DFT results

r2SCAN run on V₂CoIn in Immm finished: theoretical density = 8.184 g/cm^3, average nearest-neighbor distance = 2.569 Å, a-axis lattice constant = 3.101 Å, length of lattice vector b = 4.137 Å, length of lattice vector c = 8.720 Å, mean distance d_avg of the 14 nearest atoms from the In site = 2.809 Å
RS-DDH run on RbSeO₄ in P1̄ finished: calculated band gap Eg = 7.5 eV
HSE06 run on Pb₃S₂Te in P3̄m1, P3̄m1 ordered phase, 33% dissimilar pairs finished: calculated band gap Eg = 0.9 eV
LAK run on barium titanium selenide (BaTiSe₃) in P3m1 finished: cell volume per atom = 28 Å³/atom
PBEsol run on BaCaMg₄Sb₄ in Cmmm, same cell size and shape as BaCaMg₄Bi₄ finished: calculated band gap Eg = 0.2 eV
r²SCAN0 run on Ag3AsS3Te in R3m finished: calculated band gap Eg = 2.2 eV
r2SCAN run on In₂SnF₆ in C2/m finished: strong-absorption onset (α = 10 μm⁻¹) = 2.779 eV, optical reflectivity at a wavelength of 589 nm = 12.56 %, real part of the complex refractive index at 589 nm = 2.098, imaginary refractive index (589 nm) = 0.000, real part of the complex refractive index at 193 nm = 1.425, imaginary refractive index (193 nm) = 0.668
LDA run on GaAsO₃ in R3m finished: hole conductivity effective mass (directional harmonic mean) = 1.529 m_0
r2SCAN run on Mn₅Au in P6̄2m (remark: doubtful) finished: DOS within ~0.2 eV of EF = 0.631 states/eV per atom, spin polarisation near the Fermi level = -2.32 %, Voigt–Reuss–Hill shear modulus = 43.22 GPa, Hill Young's modulus EH = 110.2 GPa, single-crystal elastic constant C11 = 139.9 GPa, single-crystal elastic constant C12 = 79.15 GPa
r2SCAN run on LiNbO3-type zinc tin trioxide, biaxial ε∥ = +0.75%, (112̄0) plane finished: electron effective mass = 0.22 m_0
PBEsol run on lithium rubidium molybdate (RbLiMoO₄) in P6₃ (remark: without LO-TO splitting) finished: top zone-centre optical mode = 923 cm⁻¹
r2SCAN run on Sr₂Ti₃O₈ in C2/m finished: hole conductivity effective mass (directional harmonic mean) = 2.143 m_0
r2SCAN run on PtRhNiAl₃ in P4mm, +2.4% [110] uniaxial strain finished: DOS within ~0.2 eV of EF = 0.427 states/eV per atom, strain energy per atom = 3.664 meV/atom, σ (uniaxial, tension positive) = 3.478 GPa
PBEsol run on MnRhGa in Pnma (remark: not the ground state; without LO-TO splitting) finished: top zone-centre optical mode = 285 cm⁻¹
HSE06 run on Ni₅GaP in P4/mmm, biaxial ε∥ = +1.6%, (100) plane finished: DOS within ~0.2 eV of EF = 0.102 states/eV per atom, strain energy per atom = 5.111 meV/atom, ⟨σ∥⟩ (tension positive) = 4.206 GPa
r²SCAN+rVV10 run on Ta₆WMo₅ in Immm finished: cell volume per atom = 17 Å³/atom
PBEsol run on SmTlTe₂ in R3̄m finished: enthalpy of formation = -0.9 eV/atom
PET-OMat-S (machine-learned potential) run on Ba2CdPb7 in P-4m2 (remark: without LO-TO splitting) finished: top zone-centre optical mode = 103 cm⁻¹
r2SCAN run on CaNiO₂ in P4/mmm finished: theoretical density = 4.776 g/cm^3, average nearest-neighbor distance = 2.031 Å, a-axis lattice constant = 3.767 Å, length of lattice vector c = 3.204 Å, mean distance d_avg of the 4 nearest atoms from the Ni site = 1.883 Å
MACE-MPA-0 (machine-learned potential) run on Nb2MoCo in P4/mmm finished: Voigt–Reuss–Hill shear modulus = 59.99 GPa, Hill Young's modulus EH = 164.0 GPa, single-crystal elastic constant C11 = 330.6 GPa, single-crystal elastic constant C12 = 157.6 GPa, single-crystal elastic constant C13 = 144.7 GPa, single-crystal elastic constant C33 = 295.6 GPa
r²SCAN+D3(BJ) run on ZrTi3S8 in R-3m finished: theoretical density = 3.296 g/cm^3, average nearest-neighbor distance = 2.438 Å, a-axis lattice constant = 6.957 Å, length of lattice vector c = 17.72 Å, mean distance d_avg of the 3 nearest atoms from the S site = 2.455 Å
r²SCAN+D3(BJ) run on Hf2ZrSe4Te2 in Cm, at 6 GPa finished: DOS within ~0.2 eV of EF = 0.149 states/eV per atom
PBEsol run on Sn₂Ge₂As₃P in C2 finished: enthalpy of formation = 0.1 eV/atom
PBEsol run on WMoCo₆ in P6̄m2 finished: enthalpy of formation = -0.1 eV/atom
GFN1-xTB (tight binding) run on SbB₃P₃As in Cm, same cell size and shape as AlB₃P₃As finished: DOS within ~0.2 eV of EF = 0.190 states/eV per atom
PBEsol+DMFT run on HfMoSn₂S₈ in C2/m finished: largest persistent d-electron local moment in the paramagnet = 1.178 Bohr magnetons, largest instantaneous d-shell magnetic moment = 2.047 Bohr magnetons
PBEsol run on ZrTiCo₂ in P4/mmm, P4/mmm ordered phase, 67% dissimilar pairs finished: enthalpy of formation = -0.3 eV/atom
rev-vdW-DF2 run on rhombohedral graphite (carbon), under uniaxial strain of +1% in the [112̄0] direction, other dimensions fixed finished: strain energy per atom = 2.768 meV/atom, σ (uniaxial, tension positive) = 10.27 GPa
HSE06+D3 run on BiTe₂Br₄ in P1̄ finished: calculated band gap Eg = 1.6 eV
AM05 run on Hf₄PdPtNi₂Si₄ in Pm (remark: doubtful: it includes the strain energy of another functional's geometry) finished: enthalpy of formation = -0.9 eV/atom
GAM run on Ge₇Se₆Te in C2/m, at 3 GPa finished: cell volume per atom = 25 Å³/atom
mBJ run on Nb₂SbO₇F in Cmmm, biaxial ε∥ = +3%, (001) plane finished: electron effective mass = 0.34 m_0